Compound & Functional & Remark & Separation work [J/m^2] \\
\hline
film of orthorhombic CrB4 (001) on tetragonal AgAlTe2 (101) & r2SCAN+rVV10 & this method failed a lab check: work of separation & 1.32 \\